Computed values

the gas-phase dissociative ionization e⁻ + ZnCpCl → ZnCl + Cp⁺ + 2 e⁻ was studied in PBE0-D3(BJ)//ωB97X-D3(BJ) (remark: not checked against measurements), where its thermochemical threshold at 0 K equals 11.06 eV.

the reaction TaH2Cl3(g) + e⁻ → TaHCl3(g) + H⁻(g) was studied in B2GP-PLYP-D3(BJ)//ωB97X-D3(BJ) (remark: not checked against measurements), where its thermochemical threshold at 0 K equals 2.03 eV.